PBEsol gives In_Al (site 1 of 5) in Ag4Al5Ni [Pm] (1-in-20 replacement) a ΔE_sub of 0.48 eV.
HSE06 gives As_Se (site 2 of 3) in CuLa3Se7Si [P6_3] (1-in-14 replacement) (remark: doubtful: it includes the strain energy of another functional's geometry) a ΔE_sub of 2.63 eV.
PBEsol gives Co_Ti in geikielite (magnesium titanate) [R-3] (1-in-8 replacement) (remark: doubtful) a ΔE_sub of 7.43 eV.
r2SCAN predicts that W_V in C2MoTa2V [P3m1] (1-in-4 replacement) has a ΔE_sub of 0.59 eV.
MACE-MPA-0 (machine-learned potential) gives Sr_La in In2LaSn [P4/mmm] (1-in-8 replacement) a ΔE_sub of 0.85 eV.
r2SCAN gives Pt_Ni (4-fold site) in AuNi5Te8 [I-4m2] (1-in-10 replacement) a ΔE_sub of -0.37 eV.
PBEsol predicts that As substituting for O (site 3 of 3) in La3SnO3 [P-1] (1 in 12) has a ΔE_sub of 4.44 eV.
PBEsol gives Ru_In (site 4 of 4) in AsIn6P5 [Pmm2] (1-in-12 replacement) (remark: doubtful) a ΔE_sub of 1.62 eV.
SevenNet-0 (machine-learned potential) predicts that Mn substituting for Ti in TiRhAs [P31m] (1 in 9) has a ΔE_sub of 1.34 eV.
MACE-MPA-0 (machine-learned potential) predicts that Lu substituting for La in LaTa2N4 [Cmcm] (1 in 6) has a ΔE_sub of -0.35 eV.
rVV10 gives Ca_Sn (site 2 of 2) in tin disulfide (SnS2) [R-3m] (1-in-12 replacement) (remark: doubtful: this method may have relaxed the cell to another structure than the given one) a ΔE_sub of -0.61 eV.
r²SCAN+rVV10 predicts that Pt_Ir (site 1 of 2) in B4Ir3Rh3Sc2 [P2/m] (1-in-6 replacement) has a ΔE_sub of 0.12 eV.
r2SCAN predicts that Ir substituting for Hf in Co2HfSi2 [I4/mmm] (1 in 5) has a ΔE_sub of 3.47 eV.
r2SCAN gives In_Pt (next to 6 Te) in mitrofanovite Pt3Te4 [R-3m] (1-in-12 replacement) a ΔE_sub of 0.97 eV.
r2SCAN gives Se_I (3-fold site) in Br2I4NbRb2 [C2/m] (1-in-16 replacement) a ΔE_sub of -0.03 eV.
HSE06 gives Pt_Pd in Ir2PdY3 [C2/m] (1-in-4 replacement) a ΔE_sub of -0.51 eV.